Q: What does r²SCAN+rVV10 give for a 6H SiC(0001)B/tetragonal HfO2(101) stack?
A: The interface separation energy is 2.25 J m-2, the minimum distance across the interface d_min is 1.47 Å and the dipole-induced potential shift at the interface is 0.93 eV.